Ca15CuS16 (#139) was studied in DFT (r2SCAN), where its magnetization M equals 0.0 Bohr magnetons per atom.

Within DFT (r2SCAN), Lu2Ir2Ga (Immm) is found to have a magnetization M of 0.0 Bohr magnetons per atom.

ReB2-type osmium diboride was studied in r²SCAN+rVV10, where its magnetization M equals 0.0 Bohr magnetons per atom.

Within DFT (r2SCAN), beta-Li3PO4 (Pmn21) is found to have a magnetization M of 0.0 Bohr magnetons per atom.

Ca2Ir2Cd (#71) was studied in DFT (r2SCAN) (remark: the magnetic order is undecided), where its magnetization M equals 0.0 Bohr magnetons per atom.

Ca15CoS16 (#139) was studied in DFT (r2SCAN), where its magnetization M equals 0.1 Bohr magnetons per atom.